Computed values

Compound	Space group	Functional	Threshold energy for direct absorption of 1 per micrometer [eV]	Calculated absorption threshold measured from the band-gap energy [eV]	Threshold energy for direct absorption of 10 per micrometer [eV]	Direct-transition absorption coefficient α(589 nm) [per μm]	η_max of an ideal 0.5 μm thick solar cell (direct transitions only) [%]
tetragonal AmLi3O4	I4/mmm	r²SCAN shifted to the HSE06 gap	3.20	0.12	3.38	0.00	2.3